Calculated properties

Formula & Symmetry & Method & Result \\
\hline
H5 Pd1 Rb3 & P4/mbm, no. 127 & r2SCAN meta-GGA & mean on-site interatomic force constant (IFC) for Rb 27 N/m; mean on-site interatomic force constant (IFC) for Pd 282 N/m; mean on-site interatomic force constant (IFC) for H 64 N/m \\
O1-CoO2 & - & r²SCAN+U+rVV10 & mean on-site interatomic force constant (IFC) for Co 532 N/m; mean on-site interatomic force constant (IFC) for O 262 N/m \\
Na5 O6 U1 & C2/m, no. 12 & r2SCAN meta-GGA & mean on-site interatomic force constant (IFC) for Na 61 N/m; mean on-site interatomic force constant (IFC) for U 694 N/m; mean on-site interatomic force constant (IFC) for O 126 N/m \\
BaNiIrO6 & P312 & r²SCAN+U & mean on-site interatomic force constant (IFC) for Ba 82 N/m; mean on-site interatomic force constant (IFC) for Ni 516 N/m; mean on-site interatomic force constant (IFC) for Ir 700 N/m; mean on-site interatomic force constant (IFC) for O 223 N/m \\
Cs2Te5 & Cmcm & r²SCAN+rVV10 & mean on-site interatomic force constant (IFC) for Cs 26 N/m; mean on-site interatomic force constant (IFC) for Te 66 N/m \\
alpha-NaAlO2 & - & r2SCAN meta-GGA & mean on-site interatomic force constant (IFC) for Na 93 N/m; mean on-site interatomic force constant (IFC) for Al 321 N/m; mean on-site interatomic force constant (IFC) for O 245 N/m \\
F2 Fe1 O8 P2 V1 & P-1, no. 2 & r²SCAN+U & mean on-site interatomic force constant (IFC) for Fe 255 N/m; mean on-site interatomic force constant (IFC) for V 511 N/m; mean on-site interatomic force constant (IFC) for P 928 N/m; mean on-site interatomic force constant (IFC) for O 348 N/m; mean on-site interatomic force constant (IFC) for F 135 N/m \\
SnGeTe2 & R3m & r²SCAN+rVV10 & mean on-site interatomic force constant (IFC) for Sn 69 N/m; mean on-site interatomic force constant (IFC) for Ge 67 N/m; mean on-site interatomic force constant (IFC) for Te 76 N/m \\
Ba2MnSi2O7 & P-421m & r²SCAN+U & mean on-site interatomic force constant (IFC) for Ba 104 N/m; mean on-site interatomic force constant (IFC) for Mn 173 N/m; mean on-site interatomic force constant (IFC) for Si 726 N/m; mean on-site interatomic force constant (IFC) for O 274 N/m \\
N2 Sr1 Ti1 & P4/nmm, no. 129 & r2SCAN meta-GGA & mean on-site interatomic force constant (IFC) for Sr 100 N/m; mean on-site interatomic force constant (IFC) for Ti 406 N/m; mean on-site interatomic force constant (IFC) for N 209 N/m \\
Mo3 W1 & R-3m, no. 166 & r2SCAN meta-GGA & mean on-site interatomic force constant (IFC) for W 259 N/m; mean on-site interatomic force constant (IFC) for Mo 237 N/m \\
K3Tm(PO4)2 & P21/m & r2SCAN meta-GGA & mean on-site interatomic force constant (IFC) for K 54 N/m; mean on-site interatomic force constant (IFC) for Tm 221 N/m; mean on-site interatomic force constant (IFC) for P 1016 N/m; mean on-site interatomic force constant (IFC) for O 320 N/m \\